SbTaCl8 in P2 | r2SCAN meta-GGA (remark: doubtful: it includes the strain energy of another functional's geometry) | energy of formation -1.35 eV per atom
NbWS4 in P-6m2 | rev-vdW-DF2 | energy of formation -1.08 eV per atom
Zn2TeSe in R-3m | PET-OMat-S (machine-learned potential) | energy of formation -0.27 eV per atom
YMn4Co3O12 in Im-3 | PBE+U | energy of formation -1.95 eV per atom
ReSTe in R3m | PBE+D3(BJ) | energy of formation -0.09 eV per atom
Ba5OSe4 in I4/mmm | DFT (PBEsol) | energy of formation -2.02 eV per atom
Ta2NbMo2C5 in I4/mmm | DFT (PBE) | energy of formation -0.34 eV per atom
KLiNb2O6 in R32 | DFT (PBE) (remark: doubtful: it includes the strain energy of another functional's geometry) | energy of formation -2.46 eV per atom
TiPtS2Se2 in P3m1 | PBE+D3(BJ) | energy of formation -0.80 eV per atom
KAgO in I4/mmm | r2SCAN meta-GGA (remark: doubtful: it includes the strain energy of another functional's geometry) | energy of formation -0.91 eV per atom
MgZnO2 in Pmmn | DFT (PBEsol) (remark: doubtful: it includes the strain energy of another functional's geometry) | energy of formation -2.06 eV per atom
NiFe in Imma | DFT (PBEsol) | energy of formation -0.01 eV per atom
gamma-P3N5 in Imm2 | PET-OMat-S (machine-learned potential) | energy of formation -0.27 eV per atom [expt.: P3N5 (phase not stated): formation enthalpy = -71.4 kcal/mol (298 K)]
In2SbBr in P-6m2 | DFT (PBEsol) (remark: doubtful: it includes the strain energy of another functional's geometry) | energy of formation -0.10 eV per atom
TiSn3S3Se5 in P3m1 | PBE+D3(BJ) | energy of formation -0.59 eV per atom
SnPbGe2 in P-4m2 | DFT-LDA (remark: doubtful: it includes the strain energy of another functional's geometry) | energy of formation 0.16 eV per atom